First-principles data

Within DFT (r2SCAN), InGaAl2Sb3As (No. 8) is found to have a density of 4.863 g/cm³, a mean distance to the nearest neighbour of 2.597 Å, a lattice constant a of 14.37 Å, a lattice constant b of 4.344 Å, a lattice constant c of 7.543 Å and a β of the conventional cell of 100.1 °.